Computed values

La₃CoCu₂ in Pnma | DFT-r2SCAN | La 5d orbital occupancy per atom: 2.4 | mean energy of the filled lanthanum 5d states measured from the Fermi level: -1.71 eV | La 4f orbital occupancy per atom: 0.2 | mean energy of the filled lanthanum 4f states measured from the Fermi level: -1.50 eV | Co 3d orbital occupancy per atom: 7.9 | mean energy of the filled cobalt 3d states measured from the Fermi level: -1.56 eV
Ba₂Au₃In in Fmmm | DFT-r2SCAN | Ba 5p orbital occupancy per atom: 6.0 | mean energy of the filled barium 5p states measured from the Fermi level: -13.91 eV | Au 5d orbital occupancy per atom: 9.8 | mean energy of the filled gold 5d states measured from the Fermi level: -4.38 eV | In 5s orbital occupancy per atom: 1.6 | mean energy of the filled indium 5s states measured from the Fermi level: -5.44 eV